{"formula": "LaNiZn2", "sg": "Cmcm", "xc": "r²SCAN", "elastic constant (C44) [GPa]": 37.0, "elastic constant (C55) [GPa]": 65.2, "elastic constant (C66) [GPa]": 21.5}
{"formula": "VTiO4", "sg": "Pm", "xc": "r²SCAN+U", "elastic constant (C46) [GPa]": -1.5}
{"formula": "PdScBa", "sg": "P4/nmm", "xc": "r²SCAN", "elastic constant (C11) [GPa]": 37.4, "elastic constant (C12) [GPa]": 31.4, "elastic constant (C13) [GPa]": 9.8, "elastic constant (C33) [GPa]": 11.4, "elastic constant (C44) [GPa]": 6.2, "elastic constant (C66) [GPa]": 10.6}
{"formula": "Au2SmSi2", "sg": "I4/mmm", "xc": "r²SCAN", "elastic constant (C11) [GPa]": 196, "elastic constant (C12) [GPa]": 62.6, "elastic constant (C13) [GPa]": 105, "elastic constant (C33) [GPa]": 203, "elastic constant (C44) [GPa]": 70.9, "elastic constant (C66) [GPa]": 34.6}